Simulation summary

## gas-phase dissociation GaMe3(thf)⁺ → GaMe3 + THF⁺, thf: tetrahydrofuran
ωB97M-V//ωB97X-D3(BJ) results
remark: not checked against measurements
dissociation energy at 0 K: 2.24 eV

## the gas-phase dissociation AsMe2(NEt2)⁺ → AsMe(NEt2)⁺ + CH3
ωB97M-V//ωB97X-D3(BJ) results
remark: not checked against measurements
dissociation energy at 0 K: 1.63 eV

## the gas-phase dissociation MoCl5(NiPr2)⁻ → MoCl5⁻ + NiPr2
ωB97M-V//ωB97X-D3(BJ) results
remark: not checked against measurements; far from the other functionals
dissociation energy at 0 K: 1.02 eV

## gas-phase dissociation Ge(hmds)(OH)⁻ → Ge(OH) + hmds⁻, hmds: bis(trimethylsilyl)amido
ωB97M-V//ωB97X-D3(BJ) results
remark: not checked against measurements
dissociation energy at 0 K: 1.74 eV

## gas-phase dissociation BMe2Ph⁺ → BMe2⁺ + Ph
ωB97M-V//ωB97X-D3(BJ) results
remark: not checked against measurements
dissociation energy at 0 K: 2.19 eV